formula & space group & case & method & total energy per atom referenced to zero strain [meV per atom] & average in-plane stress (tensile positive) [GPa] \\
\hline
monoclinic MgCdZn4O6 & P2/m & biaxially strained by +0.8% in the (001) plane & GGA-PBEsol & 1.106 & 2.338 \\